* NbAl3 (I4/mmm), D0₂₂, compression along [100] with every stress except the axial one relaxed: r2SCAN meta-GGA (remark: past the first instability in r2SCAN) length of the most stretched Nb–Al bond at 12% compressive strain 3.010 angstrom, length of the most stretched Nb–Al bond at 13% compressive strain 3.028 angstrom, length of the most stretched Nb–Al bond at 14% compressive strain 3.052 angstrom